Simulation summary

Crystal & Symmetry & Case & Method & Result \\
\hline
Cr3Si-type PtTi$_{3}$ & - & (111) in-plane biaxial strain of -2% & PBEsol+DMFT & largest lasting moment of a d shell in the paramagnet 0.189 μB; largest instantaneous moment of a d shell 1.641 μB; mass enhancement of the quasiparticles 1.196 \\
RhRbSe$_{2}$ & R3m & - & PBEsol+DMFT & largest lasting moment of a d shell in the paramagnet 0.000 μB; largest instantaneous moment of a d shell 1.166 μB \\
AgPdY$_{2}$ & P4/mmm & - & PBEsol+DMFT & largest lasting moment of a d shell in the paramagnet 0.010 μB; largest instantaneous moment of a d shell 0.747 μB; mass enhancement of the quasiparticles 1.004 \\
Cu2Sb-type MnAlGe & P4/nmm & - & PBEsol+DMFT & largest lasting moment of a d shell in the paramagnet 2.120 μB; largest instantaneous moment of a d shell 2.689 μB \\
Ca3NbSn2O9 & P-3m1 & - & PBEsol+DMFT & largest lasting moment of a d shell in the paramagnet 0.837 μB; largest instantaneous moment of a d shell 1.485 μB \\
Fe6ZnGe & P4/mmm & +1.6% biaxial strain in the (001) plane & PBEsol+DMFT & largest lasting moment of a d shell in the paramagnet 1.996 μB; largest instantaneous moment of a d shell 2.419 μB \\
TiAu2 & P4/nmm & - & PBEsol+DMFT & largest lasting moment of a d shell in the paramagnet 0.123 μB; largest instantaneous moment of a d shell 1.654 μB; mass enhancement of the quasiparticles 1.140 \\
RhPt$_{3}$ & Pm$\bar{3}$m & at 2 GPa & PBEsol+DMFT & largest lasting moment of a d shell in the paramagnet 0.239 μB; largest instantaneous moment of a d shell 1.294 μB; mass enhancement of the quasiparticles 1.098 \\
NiYSiN & P4/nmm & lattice parameters set to LaNiSiN values & PBEsol+DMFT & largest lasting moment of a d shell in the paramagnet 0.074 μB; largest instantaneous moment of a d shell 0.994 μB; mass enhancement of the quasiparticles 1.166 \\
Ti$_{4}$SiCN$_{2}$ & Pmm2 & - & PBEsol+DMFT & largest lasting moment of a d shell in the paramagnet 0.099 μB; largest instantaneous moment of a d shell 1.524 μB; mass enhancement of the quasiparticles 1.174 \\
LaCoH6 & R-3m & -0.5% biaxial strain in the (0001) plane & PBEsol+DMFT & largest lasting moment of a d shell in the paramagnet 0.000 μB; largest instantaneous moment of a d shell 1.230 μB \\
TiCuGaAl & Pmmm & on the lattice of HfCuGaAl & PBEsol+DMFT & largest lasting moment of a d shell in the paramagnet 0.204 μB; largest instantaneous moment of a d shell 1.666 μB; mass enhancement of the quasiparticles 1.168 \\
NiPt$_{2}$Fe & C2/m & - & PBEsol+DMFT & largest lasting moment of a d shell in the paramagnet 2.647 μB; largest instantaneous moment of a d shell 2.857 μB \\
Al$_{3}$Co$_{2}$Nb$_{3}$ & P$\bar{6}$2m & lattice parameters set to Nb$_{3}$Co$_{2}$In$_{3}$ values & PBEsol+DMFT & largest lasting moment of a d shell in the paramagnet 0.513 μB; largest instantaneous moment of a d shell 1.770 μB; mass enhancement of the quasiparticles 1.573 \\
InNiMg & I4mm & lattice parameters set to MgPtIn values & PBEsol+DMFT & largest lasting moment of a d shell in the paramagnet 0.077 μB; largest instantaneous moment of a d shell 0.919 μB; mass enhancement of the quasiparticles 1.247 \\
Ru$_{4}$Ca$_{2}$Sr$_{2}$SiGe$_{3}$ & I4mm & (001) in-plane biaxial strain of +0.8% & PBEsol+DMFT & largest lasting moment of a d shell in the paramagnet 0.045 μB; largest instantaneous moment of a d shell 1.401 μB; mass enhancement of the quasiparticles 1.073 \\